- W (tungsten) (Im3̄m), under a constant hydrostatic pressure of 4 GPa, in tension along [100], other stresses relaxed, stress and strain counted from the hydrostatic state: DFT-r2SCAN distance between the W-W neighbours that the load stretches most (at 12.5% tensile strain) 3.549 Å, distance between the W-W neighbours that the load stretches most (at 15% tensile strain) 3.627 Å, distance between the W-W neighbours that the load stretches most (at 17.5% tensile strain) 3.706 Å, distance between the W-W neighbours that the load stretches most (at 20% tensile strain) 3.785 Å